| Formula | System | Functional | Remark | Orientationally averaged static electronic polarizability [Å3] |
|---|---|---|---|---|
| gaseous WO2H(OiPr) | name: hydrido(isopropoxo)dioxotungsten | ωB97M-V without VV10//ωB97X-D3(BJ) | not checked against measurements | 12.8 |
| gaseous Cu(OH)(dmap) | name: (1-dimethylamino-2-propoxo)(hydroxo)copper | ωB97M-V without VV10//ωB97X-D3(BJ) | not checked against measurements | 15.6 |
| gaseous InMe(OH2) | name: aqua(methyl)indium | ωB97M-V without VV10//ωB97X-D3(BJ) | not checked against measurements | 11.6 |
| gaseous Rh(Me-amd)2 | name: bis(N,N'-dimethylacetamidinato)rhodium | ωB97M-V without VV10//ωB97X-D3(BJ) | not checked against measurements | 26.4 |
| gaseous ZrCpF3 | name: (cyclopentadienyl)trifluorozirconium | ωB97M-V without VV10//ωB97X-D3(BJ) | not checked against measurements | 12.7 |
| gaseous TeO2(OH)2 | name: dihydroxodioxotellurium | ωB97M-V without VV10//ωB97X-D3(BJ) | not checked against measurements | 7.78 |
| gaseous ZnMe(OAc) | name: (acetato)(methyl)zinc | ωB97M-V without VV10//ωB97X-D3(BJ) | not checked against measurements | 9.91 |
| gaseous SiHEt | name: ethylhydridosilicon | ωB97M-V without VV10//ωB97X-D3(BJ) | not checked against measurements | 8.88 |
| gaseous TiF3(NH3) | name: amminetrifluorotitanium | ωB97M-V without VV10//ωB97X-D3(BJ) | not checked against measurements | 6.18 |
| gaseous Zn(NEt2) | name: (diethylamido)zinc | ωB97M-V without VV10//ωB97X-D3(BJ) | not checked against measurements | 14.3 |
| gaseous SnH3(SiMe3) | name: trihydrido(trimethylsilyl)tin | ωB97M-V without VV10//ωB97X-D3(BJ) | not checked against measurements | 16.6 |
| gaseous CHClI2 | name: chlorodiiodomethane | ωB97M-V without VV10//ωB97X-D3(BJ) | not checked against measurements | 14.3 |
| gaseous ZnMe2(PH3) | name: dimethyl(phosphine)zinc | ωB97M-V without VV10//ωB97X-D3(BJ) | not checked against measurements | 12.6 |
| gaseous RuEt(CO) | name: carbonyl(ethyl)ruthenium | ωB97M-V without VV10//ωB97X-D3(BJ) | not checked against measurements | 11.9 |
| gaseous GaCl2(NMe2) | name: dichloro(dimethylamido)gallium | ωB97M-V without VV10//ωB97X-D3(BJ) | not checked against measurements | 13.3 |
| gaseous Zr(CF3)(OMe)3 | name: trimethoxo(trifluoromethyl)zirconium | ωB97M-V without VV10//ωB97X-D3(BJ) | not checked against measurements | 16.6 |
| gaseous GeOI | name: iodooxogermanium | ωB97M-V without VV10//ωB97X-D3(BJ) | not checked against measurements | 11.0 |
| gaseous SiH3(OAc) | name: (acetato)silane | ωB97M-V without VV10//ωB97X-D3(BJ) | not checked against measurements | 8.59 |
| gaseous SnH(OMe)3 | name: hydridotrimethoxotin | ωB97M-V without VV10//ωB97X-D3(BJ) | not checked against measurements | 12.9 |
| gaseous W(CO)4(PH3) | name: tetracarbonyl(phosphine)tungsten | ωB97M-V without VV10//ωB97X-D3(BJ) | not checked against measurements | 21.5 |
| gaseous InH2Ph | name: dihydrido(phenyl)indium | ωB97M-V without VV10//ωB97X-D3(BJ) | not checked against measurements | 16.3 |
| gaseous SnCpCl3 | name: trichloro(cyclopentadienyl)tin | ωB97M-V without VV10//ωB97X-D3(BJ) | not checked against measurements | 20.1 |
| gaseous Ru(CO)4(SMe2) | name: tetracarbonyl(dimethyl sulfide)ruthenium | ωB97M-V without VV10//ωB97X-D3(BJ) | not checked against measurements | 21.5 |
| gaseous Al(acac)3 | name: tris(acetylacetonato)aluminium | ωB97M-V without VV10//ωB97X-D3(BJ) | not checked against measurements | 34.0 |
| gaseous RuI2(CO)2 | name: dicarbonyldiiodoruthenium | ωB97M-V without VV10//ωB97X-D3(BJ) | not checked against measurements | 22.0 |
| gaseous HfCl4(OH2) | name: aquatetrachlorohafnium | ωB97M-V without VV10//ωB97X-D3(BJ) | not checked against measurements | 15.3 |
| gaseous Ir(C5Me5)(C2H4)2 | name: bis(ethylene)(pentamethylcyclopentadienyl)iridium | ωB97M-V without VV10//ωB97X-D3(BJ) | not checked against measurements | 29.1 |
| gaseous ZrBr3 | name: zirconium tribromide | ωB97M-V without VV10//ωB97X-D3(BJ) | not checked against measurements | 16.1 |
| gaseous RhCl(CO)3 | name: tricarbonylchlororhodium | ωB97M-V without VV10//ωB97X-D3(BJ) | not checked against measurements | 13.8 |
| gaseous Mo(O)H | name: hydridooxomolybdenum | ωB97M-V without VV10//ωB97X-D3(BJ) | not checked against measurements | 8.62 |
| gaseous Ga(allyl)2 | name: bis(allyl)gallium | ωB97M-V without VV10//ωB97X-D3(BJ) | not checked against measurements | 18.2 |
| gaseous SiMeF2 | name: difluoro(methyl)silicon | ωB97M-V without VV10//ωB97X-D3(BJ) | not checked against measurements | 6.21 |